InYSr (I4/mmm, tetragonal)
functional: r2SCAN
reflectance at 450 nm: 44 %
reflectance at 550 nm: 58 %
reflectance at 633 nm: 60 %
reflectance at 650 nm: 58 %

La8CO4N3 (R-3m, rhombohedral)
functional: r2SCAN
reflectance at 450 nm: 14 %
reflectance at 550 nm: 9 %
reflectance at 633 nm: 13 %
reflectance at 650 nm: 16 %